Computed values

- diamond cubic Si [Fd-3m], In on Si's site next to interstitial C, charge -1, atom: C with 3 Si at 1.76 to 1.78 Å, part of the defect: HSE06 ΔSCF on r²SCAN geometries (remark: such values missed their lab check; one k-point can split like atoms by about 0.3 eV) C 1s BE shift referenced to the carbon-on-silicon defect with charge 0 -3.06 eV